We ran r²SCAN+rVV10 on a tin selenide (100) [Pnma]/Cs2P3(111) stack, lattice match 2 and found that its interface separation energy is 0.371 J/m², its closest atomic contact across the interface is 2.99 Å and its dipole-induced potential shift at the interface is 1.15 eV.

We ran r²SCAN+rVV10 on a vanadium aluminum carbide (0001)/BiAlO3(11-20) stack (remark: this method failed a lab check: work of separation) and found that its interface separation energy is 3.75 J/m².

We ran r²SCAN+rVV10 on Pnma SrZrO3(010) on P3121 Te(10-10) and found that its interface separation energy is 0.468 J/m², its closest atomic contact across the interface is 2.07 Å and its dipole-induced potential shift at the interface is -1.51 eV.

We ran r²SCAN+rVV10 on a ditungsten carbide (010)/trivanadium silicide (110) stack and found that its interface separation energy is 6.39 J/m², its closest atomic contact across the interface is 1.94 Å and its Φ(W2C) − Φ(V3Si) is 0.778 eV.